HSE06 ΔSCF on r2SCAN+rVV10 geometries run on a-SiO2 with CH3 bonded to surface Si at 4.1 groups/nm², O atom (in a molecule with no bond to the surface; bonded to C and Hf) of intact adsorbed Hf(MeCp)2Me(OMe), coverage 0.69 per nm² (remark: its lab check passed, but had no case like this; one small patch, and a learned potential made the glass) finished: O 1s core-level binding energy (CLBE, from the surface's pre-adsorption vacuum level, aligned to one measured peak) = 535.57 eV, O 1s CLS relative to the substrate component = -1.70 eV
LAK + Landauer transport run on H interstitial at the asymmetric 70° (10 -6 -4 1)/(8 -6 -2 -9) grain boundary in hcp Ru, site ranked 36 of 112 from the most stable by a learned potential, 0.99 solute atoms per nm² (remark: the same calculation in r2SCAN missed its lab check on pure metals' clean boundaries) finished: increase in resistance-area product over the clean boundary = 0.006 fΩ m², area-normalized resistance = 0.771 fΩ m², average probability that an electron coming from the (10 -6 -4 1) grain is reflected = 52.0 %, average probability that an electron coming from the (8 -6 -2 -9) grain is reflected = 57.8 %, Landauer–Büttiker conductance per unit area = 0.7121 ×10¹⁵ S/m²